## Zn2NiO4 [Imma]
LDA results
density of states within about 0.4 eV of the Fermi level: 0.398 states/eV per atom

## Hf8C3N3S2 [P-3m1], neutral Hf vacancy defect (next to 6 N), 48-atom cell
r2SCAN+D3(BJ)-ATM results
density of states within about 0.4 eV of the Fermi level: 0.239 states/eV per atom

## NiPtNb2 [I4/mmm], neutral antisite Nb on the Ni sublattice, 36-atom cell
r2SCAN results
density of states within about 0.4 eV of the Fermi level: 0.736 states/eV per atom

## CuBaSO [Pmmm]
MN15-L results
density of states within about 0.4 eV of the Fermi level: 0.353 states/eV per atom

## niobium(IV) selenide (NbSe2) [P6_3/mmc], Na dopant on a Nb site (site 2 of 2), 1 in 12
r2SCAN+rVV10 results
density of states within about 0.4 eV of the Fermi level: 0.521 states/eV per atom

## CaAu2AgZn2 [P-3m1], Li substituting for Zn, 1 in 12
r2SCAN+D3(BJ)-ATM results
density of states within about 0.4 eV of the Fermi level: 0.350 states/eV per atom

## Zr3TiVAg [I4/mmm]
PBEsol+SOC results
remark: doubtful
density of states within about 0.4 eV of the Fermi level: 1.256 states/eV per atom
largest spin moment on one atom: 1.100 μB
largest orbital moment on one atom, in size: 0.031 μB

## Ge2Si3C2 [Cm]
rMS-RPBEl results
density of states within about 0.4 eV of the Fermi level: 0.136 states/eV per atom

## Hf3Te2 [I4/mmm]
LDA results
density of states within about 0.4 eV of the Fermi level: 0.634 states/eV per atom

## AlIn7PSb7 [Pm]
r2SCAN results
density of states within about 0.4 eV of the Fermi level: 0.367 states/eV per atom

## Ge3BiGaTe6 [Cm], neutral Cu interstitial, 33-atom cell
rVV10 results
density of states within about 0.4 eV of the Fermi level: 0.363 states/eV per atom

## TiHf5N6 [P2/m], neutral Hf vacancy defect (site 2 of 3), 24-atom cell
rev-vdW-DF2 results
density of states within about 0.4 eV of the Fermi level: 0.294 states/eV per atom

## RhCr2 [Fd-3m], Co dopant on a Rh site, 1 in 8
r2SCAN results
density of states within about 0.4 eV of the Fermi level: 0.817 states/eV per atom

## VPd3 [Pm-3m], Pb substituting for V, 1 in 8
PBEsol results
remark: not the ground state
density of states within about 0.4 eV of the Fermi level: 0.938 states/eV per atom
spin polarisation near the Fermi level: 66.41 %
net spin moment of the cell: 7.968 μB
largest spin moment on one atom: 1.515 μB

## AlPd5Nb [P4/mmm], neutral interstitial Al, 28-atom cell
SG4 results
density of states within about 0.4 eV of the Fermi level: 0.628 states/eV per atom

## InCu2Ni [P4/mmm]
HSE06 results
density of states within about 0.4 eV of the Fermi level: 0.349 states/eV per atom

## CuRu3Y2 [R-3m], neutral Ru vacancy defect, 24-atom cell
r2SCAN results
density of states within about 0.4 eV of the Fermi level: 0.836 states/eV per atom

## PbSn [I-4m2]
MS2 results
density of states within about 0.4 eV of the Fermi level: 0.522 states/eV per atom
energy of mixing from Sn and Pb in the I41/amd structure: 29.19 meV/atom

## SnGaPb7 [P312]
LAK results
density of states within about 0.4 eV of the Fermi level: 0.475 states/eV per atom

## Hf5Si3 [P63/mcm], Sb substituting for Hf (15-fold site), 1 in 20
PBEsol results
density of states within about 0.4 eV of the Fermi level: 0.557 states/eV per atom

## Sc2Se [P-3m1], neutral interstitial H atom, 27-atom cell
HSE06 results
density of states within about 0.4 eV of the Fermi level: 0.789 states/eV per atom

## PdScSi [P31m]
HSE12s results
density of states within about 0.4 eV of the Fermi level: 0.406 states/eV per atom

## Ni3Ca2P4 [P-4m2]
vdW-DF3-opt2 results
density of states within about 0.4 eV of the Fermi level: 0.494 states/eV per atom

## Cr3Ge [Pm-3n], Ga dopant on a Cr site, 1 in 24
PBEsol results
density of states within about 0.4 eV of the Fermi level: 0.778 states/eV per atom

## cubic double perovskite MoYBa2O6, W dopant on a Mo site, 1 in 4
PBEsol results
density of states within about 0.4 eV of the Fermi level: 0.344 states/eV per atom

## CuSc3Mg3Ge2 [P31m]
r2SCAN results
density of states within about 0.4 eV of the Fermi level: 0.416 states/eV per atom

## Cu3Pt4 [R3], Au dopant on a Pt site (site 1 of 2), 1 in 16
vdW-DF2 results
density of states within about 0.4 eV of the Fermi level: 0.755 states/eV per atom

## AlCuAg2 [P2/m]
PBEsol results
density of states within about 0.4 eV of the Fermi level: 0.289 states/eV per atom

## NbSiSe [P4/nmm], neutral Nb vacancy defect, 48-atom cell
LDA results
density of states within about 0.4 eV of the Fermi level: 0.401 states/eV per atom

## ScHfRuCo [F-43m]
r2SCAN results
remark: doubtful: the cells may be in different spin or electronic states, so their differences needn't come from the stated change
density of states within about 0.4 eV of the Fermi level: 0.413 states/eV per atom

## 1T-niobium disulphide, Zn dopant on a Nb site, 1 in 9
r2SCAN+D3(BJ) results
density of states within about 0.4 eV of the Fermi level: 0.423 states/eV per atom

## V5Ta [P2/m]
HSE06 results
remark: doubtful: it relaxed to a cell whose proportions differ from the given one's by over 8%
density of states within about 0.4 eV of the Fermi level: 1.094 states/eV per atom